Calculated properties

Task: estimate the PET-OMat-S (machine-learned potential) result for LaRu₃Si₂ [P6/mmm] (+2% (10-10) biaxial strain, out-of-plane dimension fixed).
Answer: energy relative to the unstrained cell 15.86 meV/atom and mean in-plane stress, positive in tension 7.096 GPa